First-principles data

[r2SCAN ΔSCF on r2SCAN+rVV10 geometries] bare RuAl(110), C atom (bonded to O and Mo; one of 3 alike) of intact adsorbed Mo(CO)6, coverage 1.00 per nm² (remark: not checked against measurements; at best metastable, as a reacted form is lower): core-level C 1s binding-energy shift (relative to C bonded to O and Mo in gaseous hexacarbonylmolybdenum, after adding the adsorbate-free surface's work function) = -2.75 eV, initial-state part of the C 1s shift (relative to C bonded to O and Mo in gaseous hexacarbonylmolybdenum, after adding the adsorbate-free surface's work function) = -0.25 eV, final-state (screening) part of the C 1s shift (relative to C bonded to O and Mo in gaseous hexacarbonylmolybdenum, after adding the adsorbate-free surface's work function) = -2.50 eV
[r2SCAN ΔSCF on r2SCAN+rVV10 geometries] Ir(111) with one fcc-bound O atom per four top-layer Ir atoms (2×2 periodicity), C atom (in C2H5Ga; bonded to 2 H, C and Ga) of reacted GaEt3 (split into C2H5Ga (on Ir and O), C2H5 (on O) and C2H5 (on Ir)), adsorbed at an areal density of 0.98/nm² (remark: not checked against measurements; other products may be lower): core-level C 1s binding-energy shift (relative to C bonded to 2 H, C and Ga in gaseous GaEt3, after adding the adsorbate-free surface's work function) = -0.30 eV, initial-state part of the C 1s shift (relative to C bonded to 2 H, C and Ga in gaseous GaEt3, after adding the adsorbate-free surface's work function) = 1.67 eV, final-state (screening) part of the C 1s shift (relative to C bonded to 2 H, C and Ga in gaseous GaEt3, after adding the adsorbate-free surface's work function) = -1.97 eV
[RPBE ΔSCF on r2SCAN+rVV10 geometries] clean TiN(100), C atom (bonded to 3 H and C; one of 3 alike) of intact adsorbed GaEt3, adsorbed at an areal density of 0.86/nm² (remark: not checked against measurements; the hole is probably overscreened in this small cell): core-level C 1s binding-energy shift (relative to C bonded to 3 H and C in gaseous GaEt3, after adding the adsorbate-free surface's work function) = -1.97 eV
[PBEsol ΔSCF on r2SCAN+rVV10 geometries] chlorine-passivated Si(100)-2×1 surface with a single Cl on every dimer atom, C atom (in CH2O2; bonded to H and 2 O, and to Si of the surface) of reacted HCOOH (inserted into a surface Si-Si bond), adsorbed at an areal density of 0.85/nm² (remark: not checked against measurements; other products may be lower): core-level C 1s binding-energy shift (relative to C bonded to H and 2 O in gaseous HCOOH) = -3.18 eV
[PBEsol ΔSCF on r2SCAN+rVV10 geometries] clean (0001) surface of ruthenium, C atom (bonded to 2 H and 2 C; one of 2 alike) of intact adsorbed butanal, adsorbed at an areal density of 0.99/nm² (remark: not checked against measurements): core-level C 1s binding-energy shift (relative to C bonded to 2 H and 2 C in gaseous butanal, 1.50 and 1.52 Å from its heavy neighbours, after adding the adsorbate-free surface's work function) = -1.33 eV
[r2SCAN ΔSCF on r2SCAN+rVV10 geometries] amorphous SiO2 with 4.1 OH groups/nm², C atom (in C5H9N2, which has no bond to the surface; bonded to 3 H and N; one of 2 alike) of reacted 1,3-dimethylimidazol-2-ylidene (turned into C5H9N2 (with H from the slab, with no bond to the surface)), adsorbed at an areal density of 0.69/nm² (remark: not checked against measurements; one small patch, and a learned potential made the glass; the surface is metastable, as it has a lower form; other products may be lower): core-level C 1s binding-energy shift (relative to C bonded to 3 H and N in gaseous IMe) = 0.46 eV, initial-state part of the C 1s shift (relative to C bonded to 3 H and N in gaseous IMe) = 1.26 eV, final-state (screening) part of the C 1s shift (relative to C bonded to 3 H and N in gaseous IMe) = -0.80 eV
[PBEsol ΔSCF on r2SCAN+rVV10 geometries] amorphous HfO2 with 6.7 OH per nm², C atom (bonded to 3 H and C) of intact adsorbed EtI, coverage 0.84 per nm² (remark: not checked against measurements; one small patch, and a learned potential made the glass): core-level C 1s binding-energy shift (relative to C bonded to 3 H and C in gaseous EtI) = -1.29 eV
[PBEsol ΔSCF on r2SCAN+rVV10 geometries] amorphous Al2O3 with 7.2 OH groups/nm², C atom (bonded to 3 H and C; one of 3 alike) of intact adsorbed AlEt3, adsorbed at an areal density of 0.90/nm² (remark: not checked against measurements; one small patch, and a learned potential made the glass; the surface is metastable, as it has a lower form): core-level C 1s binding-energy shift (relative to C bonded to 3 H and C in gaseous AlEt3) = -1.40 eV
[r2SCAN ΔSCF on r2SCAN+rVV10 geometries] amorphous InGaZnO4 with 6.9 OH groups/nm², C atom (bonded to 3 H and C; one of 2 alike) of intact adsorbed AlMe2(OiPr), adsorbed at an areal density of 0.86/nm² (remark: not checked against measurements; one small patch, and a learned potential made the glass; the surface is metastable, as it has a lower form; a bond of the surface opens): core-level C 1s binding-energy shift (relative to C bonded to 3 H and C in gaseous AlMe2(OiPr)) = -0.87 eV, initial-state part of the C 1s shift (relative to C bonded to 3 H and C in gaseous AlMe2(OiPr)) = 0.03 eV, final-state (screening) part of the C 1s shift (relative to C bonded to 3 H and C in gaseous AlMe2(OiPr)) = -0.90 eV
[r2SCAN ΔSCF on HSE06 geometries] Al2O3 on a 4H-SiC(0001) substrate, C atom (bonded to 3 Si at 1.86 to 1.90 Å and 1 Al at 1.99 Å; 0.8 Å into the 4H-SiC from the interface at the C face (000-1) of 4H-SiC) in a stack (remark: atoms' shifts narrowly missed their lab check; one small model of the interface): core-level C 1s binding-energy shift (relative to the mean line inside the 4H-SiC) = -0.01 eV
[PBEsol ΔSCF on r2SCAN geometries] 4H-SiC [P63mc], complex formed by a vacancy on the C sublattice and H in an interstitial position (V(C)–H(i)), 4H polytype, charge -1, on the C site with 4 Si at 1.89 Å, atom: C with 4 Si at 1.85 to 1.90 Å, 2.6 Å from the defect (remark: such values missed their lab check): core-level C 1s binding-energy shift (relative to the same site in the perfect crystal) = -0.52 eV, core-level C 1s binding-energy shift (relative to the mean over C's sites in the perfect crystal) = -0.49 eV
[r2SCAN ΔSCF on HSE06 geometries] nitrided SiO2/4H-SiC (polar faces), C atom (bonded to 1 H at 1.10 Å and 3 Si at 1.92 to 2.15 Å; 2.2 Å from the defect's centre; 0.9 Å into the amorphous SiO2 from the interface at the Si face (0001) of 4H-SiC) at an O vacancy (charge +2; 2.0 Å into the amorphous SiO2 from the interface at the Si face (0001) of 4H-SiC) in a stack (remark: atoms' shifts narrowly missed their lab check; one small model of the interface; atoms move off their sites; includes this model's interface dipole): core-level C 1s binding-energy shift (relative to the mean line inside the 4H-SiC without the defect) = 1.38 eV